Computed values

We ran hybrid DFT (HSE06) on the Li–P complex (Li(Ga)–P(N)) in wurtzite gallium nitride (charge -1, spin 1/2, about C3v symmetry, nucleus: P with 3 Ga at 2.24 Å and 1 Li at 2.37 Å, part of the defect and with the most spin) (remark: the isotropic part lacks core polarization) and found that its ³¹P HFC A_xx (principal value of smallest magnitude) is 382 MHz, its middle principal phosphorus-31 HFC value by magnitude is 382 MHz and its largest-magnitude principal value of the ³¹P hyperfine tensor is 983 MHz.
When N on P's site next to a vacancy of P in zinc-blende InP (F-43m) (charge 0, spin 1/2, about C1 symmetry, nucleus: P with 4 In at 2.54 to 2.64 Å, 2.64 Å from the atom with the most spin, mean of 2 alike) is calculated with hybrid DFT (HSE06) (remark: this charge is never the stable one; the isotropic part lacks core polarization), the ³¹P HFC A_xx (principal value of smallest magnitude) is 155 MHz, the middle principal phosphorus-31 HFC value by magnitude is 157 MHz and the largest-magnitude principal value of the ³¹P hyperfine tensor is 217 MHz.